Computed values

HSE06@PBE run on β-Si3N4 (P63/m), (0001) surface, 7.3 Å film finished: electron affinity (EA) = 3.40 eV; vs experiment: Si3N4 (amorphous): electron affinity 2.1 eV